Computed values

According to r²SCAN+U, the (10-10) face of BaCoO2 (space group No. 152) (top layer CoO, then Ba) has a surface energy of 1.06 J/m².
According to r²SCAN+rVV10 with HSE06 band edges, nitrogen on the oxygen site in V2O3(SeO3)2 (space group No. 14) (4e (0.06, 0.54, 0.84)) (remark: further charges may be stable) has a transition level above valence band (+3/+2) of 0.27 eV, a transition level below conduction band (+3/+2) of 3.03 eV, a transition level above valence band (+2/+1) of 1.56 eV, a transition level below conduction band (+2/+1) of 1.74 eV, a transition level above valence band (+1/-1) of 1.91 eV and a transition level below conduction band (+1/-1) of 1.39 eV.